Calculated properties

* C in P6/mmm, no. 191, neutral hydrogen interstitial, 72-atom cell, from the pure elements: r2SCAN+rVV10 defect formation energy 2.72 eV
* CaLaCo4 in F-43m, no. 216, neutral cobalt-on-calcium antisite, 24-atom cell: HSE06 hybrid DFT (remark: doubtful: the run may have ended in a false, metastable or unconverged electronic or spin state) density of states within about 0.4 eV of the Fermi level 0.394 states/eV per atom, spin polarisation near the Fermi level -25.03 %, net spin moment of the cell 23.57 μB, largest spin moment on one atom 1.817 μB
* Ti3TaC2 in P6_3/mmc, no. 194: r2SCAN meta-GGA density of states within about 0.4 eV of the Fermi level 0.576 states/eV per atom
* GaAlB2As4 in Amm2, no. 38, aluminum-site indium, 1 in 4: r2SCAN meta-GGA calculated widest gap near the Fermi level 0.813 eV, calculated gap between filled and empty levels 0.813 eV